1. bcc Ta(110)/tetragonal Si₃Ge(112) [diamond structure (110)]: r2SCAN+rVV10 minimum interfacial distance 2.46 Å, dipole potential step across the interface 0.123 eV
2. tetragonal Mo₅Si₃(110)/orthorhombic Ba₂ZnSb₂(010): r2SCAN+rVV10 minimum interfacial distance 2.81 Å, dipole potential step across the interface 2.08 eV
3. C15 ZrW₂(100)/PbFCl-type CaHBr(001): r2SCAN+rVV10 minimum interfacial distance 2.77 Å, dipole potential step across the interface 1.25 eV
4. cubic DyH₂(111)/cubic ZrO₂(111): r2SCAN+rVV10 minimum interfacial distance 2.20 Å, dipole potential step across the interface -0.537 eV
5. tetragonal ZrSiS(001)/rhombohedral CaCN₂(011̄2): r2SCAN+rVV10 minimum interfacial distance 2.45 Å, dipole potential step across the interface 1.21 eV
6. fcc Au(111)/hexagonal MnTe(101̄0), coincidence cell 2: r2SCAN+rVV10 minimum interfacial distance 2.69 Å, dipole potential step across the interface 0.177 eV
7. I4/mcm Hf2Ge(112) on Pmc21 AlGaN2(010) [wurtzite (10-10)]: r2SCAN+rVV10 minimum interfacial distance 2.09 Å, dipole potential step across the interface -0.342 eV
8. cubic TaN(100)/monoclinic Cu₂GeSe₃(010): r2SCAN+rVV10 minimum interfacial distance 2.64 Å, dipole potential step across the interface -1.87 eV
9. B2 PrMg(111)/cubic SiC₂N₄(111): r2SCAN+rVV10 minimum interfacial distance 2.32 Å
10. β-W(100)/monoclinic InTaO₄(010): r2SCAN+rVV10 minimum interfacial distance 2.06 Å, dipole potential step across the interface 0.204 eV
11. trigonal NiTe₂(0001)/SiC(110) (F4̄3m): r2SCAN+rVV10 minimum interfacial distance 2.25 Å, dipole potential step across the interface -0.420 eV
12. bcc Nb(110)/orthorhombic LaScO₃(001), coincidence cell 2: r2SCAN+rVV10 minimum interfacial distance 2.20 Å, dipole potential step across the interface 2.01 eV
13. orthorhombic CrB(010)/tetragonal Ca₄Sb₂O(001): r2SCAN+rVV10 minimum interfacial distance 2.49 Å, dipole potential step across the interface 1.13 eV
14. fcc Cu(110)/hexagonal Mg₃BN₃(101̄2): r2SCAN+rVV10 minimum interfacial distance 1.85 Å, dipole potential step across the interface 0.214 eV
15. hexagonal Zr(101̄1)/cubic SrZrO₃(110): r2SCAN+rVV10 minimum interfacial distance 2.15 Å, dipole potential step across the interface 1.17 eV
16. δ-NbN(100)/cubic KZnF₃(100): r2SCAN+rVV10 minimum interfacial distance 2.10 Å, dipole potential step across the interface -0.515 eV